Computed values

According to DFT-HSE06, a Zr atom occupying a Mo lattice site in MoSrO4 (No. 15) (1-in-4 replacement) has a lattice constant a of 5.512 Å, a lattice constant c of 11.96 Å, a mean distance from the doped site to its 4 nearest neighbours of 1.997 Å and a change in volume per atom of 2.140 %.

At the DFT-PBEsol level, a (001)-oriented film of In2PdCa (roughly 8 angstroms thick) shows a lattice constant a of 4.432 Å, a lattice constant b of 10.32 Å, a mean distance to the nearest neighbour of 2.773 Å and a height between the outermost atoms of 6.732 Å.

At the DFT-r2SCAN level, GaZn3Pt4 (No. 12) shows a lattice constant a of 5.686 Å, a lattice constant b of 5.681 Å and a lattice constant c of 7.618 Å.

According to DFT-r2SCAN, NbTaGe2Sb2 (P4mm) has a lattice constant a of 3.735 Å, a lattice constant c of 8.206 Å, a density of 9.610 g/cm³, a mean distance to the nearest neighbour of 2.757 Å and a mean distance from Ta to its 9 nearest neighbours of 2.836 Å.